DFT results

## ZrRuSi [P-62m]
DFT-r2SCAN results
unscreened Drude plasma frequency ħω_p: 4.05 eV
minimum unscreened plasma energy over polarizations: 2.13 eV
first (lowest) plasmon energy: 20.11 eV
αs (opaque sample): 45 %
visible light transmittance of a 10 nm film: 17 %
width of the hyperbolic region: 0.64 eV

## ThCr2Si2-type PrNi2As2 [I4/mmm]
DFT-r2SCAN results
unscreened Drude plasma frequency ħω_p: 4.45 eV
minimum unscreened plasma energy over polarizations: 4.17 eV
first (lowest) plasmon energy: 17.01 eV
plasmonic quality factor −ε1/ε2 at 633 nm: 0.19
αs (opaque sample): 45 %
visible light transmittance of a 10 nm film: 36 %

## tetragonal GaRu₅Zr₂B₂ [#127]
DFT-r2SCAN results
unscreened Drude plasma frequency ħω_p: 3.49 eV
minimum unscreened plasma energy over polarizations: 2.67 eV
first (lowest) plasmon energy: 14.33 eV
αs (opaque sample): 48 %
visible light transmittance of a 10 nm film: 24 %
width of the hyperbolic region: 0.00 eV

## trigonal Pt₂PdLaSi₂ [#164]
DFT-r2SCAN results
unscreened Drude plasma frequency ħω_p: 4.88 eV
minimum unscreened plasma energy over polarizations: 1.52 eV
first (lowest) plasmon energy: 15.46 eV
plasmonic quality factor −ε1/ε2 at 633 nm: 0.25
αs (opaque sample): 41 %
visible light transmittance of a 10 nm film: 39 %

## rhombohedral RhTa₂C [#166]
DFT-r2SCAN results
unscreened Drude plasma frequency ħω_p: 4.64 eV
minimum unscreened plasma energy over polarizations: 2.78 eV
first (lowest) plasmon energy: 23.02 eV
αs (opaque sample): 39 %
visible light transmittance of a 10 nm film: 21 %
width of the hyperbolic region: 0.00 eV

## rhombohedral Mg₂Ca₅ [#166]
DFT-r2SCAN results
unscreened Drude plasma frequency ħω_p: 3.43 eV
minimum unscreened plasma energy over polarizations: 3.23 eV
first (lowest) plasmon energy: 9.12 eV
plasmonic quality factor −ε1/ε2 at 633 nm: 1.8
αs (opaque sample): 25 %
visible light transmittance of a 10 nm film: 58 %

## tetragonal Ga₆TiSc [#123]
DFT-r2SCAN results
unscreened Drude plasma frequency ħω_p: 5.73 eV
minimum unscreened plasma energy over polarizations: 5.57 eV
first (lowest) plasmon energy: 14.93 eV
αs (opaque sample): 35 %
visible light transmittance of a 10 nm film: 14 %
width of the hyperbolic region: 0.00 eV

## CuAu8Zn2 [C2/m]
DFT-r2SCAN results
unscreened Drude plasma frequency ħω_p: 7.57 eV
minimum unscreened plasma energy over polarizations: 7.29 eV
plasmonic quality factor −ε1/ε2 at 633 nm: 2.9
αs (opaque sample): 20 %
visible light transmittance of a 10 nm film: 48 %
width of the hyperbolic region: 0.00 eV

## orthorhombic Sn₂CuCa [#63]
DFT-r2SCAN results
unscreened Drude plasma frequency ħω_p: 4.65 eV
minimum unscreened plasma energy over polarizations: 4.25 eV
first (lowest) plasmon energy: 12.87 eV
αs (opaque sample): 41 %
visible light transmittance of a 10 nm film: 23 %
width of the hyperbolic region: 0.00 eV

## rhombohedral ScLaS₂ [#160]
DFT-r2SCAN results
unscreened Drude plasma frequency ħω_p: 2.44 eV
minimum unscreened plasma energy over polarizations: 1.82 eV
first (lowest) plasmon energy: 10.87 eV
plasmonic quality factor −ε1/ε2 at 633 nm: 0.84
αs (opaque sample): 47 %
visible light transmittance of a 10 nm film: 71 %

## hexagonal Al₁₂Pt₇Ca₂ [#174]
DFT-r2SCAN results
unscreened Drude plasma frequency ħω_p: 3.77 eV
minimum unscreened plasma energy over polarizations: 2.48 eV
first (lowest) plasmon energy: 17.56 eV
plasmonic quality factor −ε1/ε2 at 633 nm: 0.20
αs (opaque sample): 39 %
visible light transmittance of a 10 nm film: 27 %

## tetragonal AgPd₅S [#123]
DFT-r2SCAN results
unscreened Drude plasma frequency ħω_p: 4.23 eV
minimum unscreened plasma energy over polarizations: 3.93 eV
plasmonic quality factor −ε1/ε2 at 633 nm: 0.28
αs (opaque sample): 38 %
visible light transmittance of a 10 nm film: 26 %
width of the hyperbolic region: 0.00 eV